According to hybrid DFT (HSE06), a chromium dopant on a silicon site (CrSi) in wurtz-stannite HgCu2SiS4 (substitution level 1/4) has a substitution energy E_sub of 1.07 eV.